Calculated properties

cobalt niobium sulfide (CoNbS4), sheet by PBE → ionization energy 5.3 eV
BO2N, sheet, +1% uniaxial strain in its plane, at right angles to a shortest lattice vector, other dimensions held by rev-vdW-DF2 (remark: doubtful) → ionization energy 7.8 eV
PbSeO3, sheet, isotropic in-plane strain of -1.5% by r2SCAN+SOC → ionization energy 6.2 eV
Bi2SbAsSe3Te3, sheet, +2% biaxial strain in its plane by PBEsol (remark: doubtful) → ionization energy 5.6 eV
In2TeSe, sheet by PBEsol (remark: doubtful) → ionization energy 5.3 eV
titanium bromide (TiBr3), sheet by HSE06 → ionization energy 6.8 eV
ScSbSe2Te, sheet by rSCAN (remark: doubtful) → ionization energy 6.3 eV
gold bromide (AuBr), sheet by r²SCAN → ionization energy 5.6 eV
scandium lead sulfide (Sc2Pb2S5), sheet by PBEsol → ionization energy 6.2 eV
InSe, sheet by LDA → ionization energy 6.2 eV
cadmium zinc fluoride (CdZnF4), sheet by HSE06 → ionization energy 10.5 eV
InGaSSe, sheet, +4.8% uniaxial strain in its plane, at right angles to a shortest lattice vector by r²SCAN (remark: doubtful) → ionization energy 6.3 eV
tungsten molybdenum sulfide (WMo2S6), sheet, isotropic in-plane strain of +3.6% by PBE → ionization energy 5.7 eV
BiSbTe3, sheet by r²SCAN → ionization energy 5.3 eV
WSSe, sheet by HSE06 (remark: doubtful: the step to a band edge, which was taken from another method's bands, may not hold here) → ionization energy 6.2 eV
TlGaTe2, sheet, +0.75% uniaxial strain in its plane, at right angles to a shortest lattice vector by PBE (remark: doubtful) → ionization energy 4.7 eV